Calculated properties

transition-state theory on HSE06-D3(BJ)//r2SCAN+rVV10 predicts that the reaction O-[C3H9Si]* + MoO2Br2 → O-MoO2Br* + [C3H9Si]Br at a full inhibitor layer of (dimethylamino)trimethylsilane (bound by SiMe3(NMe2) + H* → SiC3H9* + C2H7N; 2.8 per nm²), less one molecule per cell, on amorphous SiO2 with 4.1 OH per nm² (1.45 nm² cell, gas at 10 Pa) (remark: not checked against measurements; one patch of a glass that a learned potential made; the slab has a lower form; with estimated vibrations) has a log₁₀ of the net reaction rate per surface site (s⁻¹) at 250 °C, side reactions ignored of -10.9, a log₁₀ of the net reaction rate per surface site (s⁻¹) at 400 °C, side reactions ignored of -8.6 and a log₁₀ of the net reaction rate per surface site (s⁻¹) at 550 °C, side reactions ignored of -7.1.

rev-vdW-DF2//r2SCAN+rVV10 gives the reaction SiH4 → SiH3* + H* (dissociative adsorption) on bare Ru(0001) surface (1.01 nm² cell) (remark: not checked against measurements; other bonds change too) a reaction energy ΔE, separated reactants → product of -2.94 eV.

optB88-vdW//rev-vdW-DF2 predicts that SiH<sub>3</sub>CH<sub>3</sub>* → SiH<sub>2</sub>CH<sub>3</sub>* + H* on the Si-terminated tetragonal MoSi<sub>2</sub>(112) surface (remark: the same calculation in rev-vdW-DF2 missed its lab check) has an E<sub>a</sub> from the adsorbed reactant of 0.45 eV and an apparent activation energy relative to the gas-phase reactant of 0.07 eV.

r2SCAN-D4//ωB97X-D3(BJ) predicts that the gas-phase ion-pair formation e⁻ + SnHMe → SnH⁺ + CH3⁻ + e⁻ (remark: not checked against measurements) has a 0 K thermochemical threshold energy of 9.71 eV.

PBE0-D3(BJ) predicts that the gas-phase reaction GaMe2(NEt2) → GaMe(NEt2) + Me (remark: not checked against measurements) has a bond dissociation enthalpy (BDE) at 298 K of 311.6 kJ mol⁻¹ and a reaction entropy at 298 K and 1 bar of 160 J/(mol K).

r2SCAN+rVV10 gives Co cluster with 3 atoms on Cu(111) (lowest form found, unreacted with the surface) (remark: this method missed its lab check; the reference is hcp Co, though this method puts fcc lower) a formation energy per metal atom (reference: bulk metal) of 1.39 eV.

r2SCAN-D4//ωB97X-D3(BJ) predicts that the gas-phase protolysis WCl5 + CH3CH(CH3)OH → W(CH3CH(CH3)O)Cl4 + HCl (remark: the same calculation in ωB97M-V missed its lab check on activation energies; strong spin-orbit coupling is left out) has an activation enthalpy ΔH‡ at 298 K for the doublet pathway from isolated reactants of -29.7 kJ mol⁻¹.

r2SCAN on r2SCAN+rVV10 geometries gives a C atom (bonded to H and 2 C, and to Si of the surface; one of 2 alike) of intact adsorbed thiophene on clean Si(100)-p(2×2) with buckled dimers (coverage 0.85 per nm²) a C Bader charge (ground state) of -0.51 e, a final-state partial charge on C from Bader analysis, including the charge of the core hole of -1.20 e and a gain in QTAIM electron population of the adsorbate due to the core hole (exaggerates the charge transfer) of 0.50.

ωB97X-D3(BJ) predicts that gaseous Re(NMe2)⁻ (sextet, anion of: (dimethylamido)rhenium) has a zero-point energy E<sub>ZP</sub> of 2.170 eV.

HSE06 predicts that Si on La's site next to interstitial H in hexagonal La2O3 [P-3m1] (in its lowest form at each charge) (remark: not checked against measurements) has a lowest principal elastic dipole moment at charge 0 (positive sign: defect expands the lattice) of -7.6 eV, a P<sub>2</sub> (q = 0), elastic dipole tensor eigenvalue with P<sub>1</sub> ≤ P<sub>2</sub> ≤ P<sub>3</sub> (positive for expansion) of -5.0 eV and a P<sub>1</sub> in the 0 charge state (elastic dipole principal values ordered P<sub>1</sub> ≥ P<sub>2</sub> ≥ P<sub>3</sub>, positive for dilatation of the crystal) of 4.4 eV.

PBEsol predicts that GaN [P63mc] (wurtzite structure, in uniaxial strain normal to (11-20), lateral lattice held) (remark: not checked against measurements) has a theoretical strength σ<sub>th</sub> without Poisson contraction (uniaxial strain, first Cauchy stress peak) of 39.2 GPa and an engineering tensile strain at peak stress of 24 %.

PBE0-D3(BJ)/SMD//B3LYP-D4 with 12 explicit outer waters gives the aqueous equilibrium [Ag(H2O)4]⁺ ⇌ [Ag(OH)(H2O)] + 2 H2O + H⁺ (remark: the same calculation in ωB97M-V/SMD missed its lab check; the method's mean absolute error on like measurements is 2.2 log units) an ionisation constant pKa at 25 °C of 9.7.

optB88-vdW//rev-vdW-DF2 gives the reaction Al(N(CH3)2)Br2* → AlBr2* + N(CH3)2* on Al-terminated γ-TiAl(110) (remark: the same calculation in rev-vdW-DF2 missed its lab check) an E<sub>a</sub> from the adsorbed reactant of 0.86 eV and an apparent activation energy relative to the gas-phase reactant of -1.67 eV.

PBE0-D3(BJ)//ωB97X-D3(BJ) predicts that the gas-phase dissociation SiPhCl2 → SiPhCl + Cl (remark: not checked against measurements) has a bond cleavage energy at 0 K of 3.41 eV.

r²SCAN predicts that an O atom (bonded to 2 In and 2 Zn; 2.48 Å from the defect) at interstitial H (charge -1; as H on metal; nearest metals Zn at 1.7 Å, In at 1.9 Å, In at 2.6 Å, Zn at 2.7 Å and In at 3.0 Å) in non-crystalline In–Ga–Zn oxide with [In]:[Ga]:[Zn] = 2:1:1 (remark: not checked against measurements; a learned potential made the glass; usually not the lowest form at this charge; without the cell's charged background, about 0.2 eV higher per unit of positive charge; with the core hole its sign may differ) has an O 1s binding energy shift in the initial-state approximation, relative to the O mean in the pristine film of 0.04 eV and an initial-state chemical shift of the O 1s XPS binding energy from the same atom's defect-free value of -0.25 eV.

CCSD(T)//ωB97X-D3(BJ) predicts that gaseous BOI (name: iodooxoboron) (remark: not checked against measurements) has an IP_vert of 10.99 eV, an ionization energy (adiabatic) of 10.94 eV, an adiabatic EA of 0.72 eV and a vertical photodetachment energy of the anion of 2.17 eV.